Compound; Symmetry; Case; Method; Remark; Transition level ε(+1/0) measured from the VBM [eV]; Donor ionization energy (+1/0) [eV]
Na3Tm2InSe6; C2/m; Mg replacing Na, on the 4g position, fractional coordinates 0, 0.33, 0; r²SCAN+rVV10 with HSE06 band edges; 4f levels left out; 2.16; 0.04